{"compound": "WSi", "space_group": "P-6m2", "method": "PET-OMAD-S (machine-learned potential)", "remark": "without LO-TO splitting", "highest zone-center phonon frequency [cm-1]": 436}